According to r2SCAN, tetragonal CCl$_{2}$OTh$_{2}$ in P-4m2, tetragonal (temperature: 300) has a four-phonon (4ph) share of scattering among the phonons responsible for heat transport at 300 K from the Peierls–Boltzmann equation in r2SCAN of 11 % and a thermal-conductivity-weighted median phonon mean free path at 300 K from r2SCAN BTE calculations of 12.0 nm.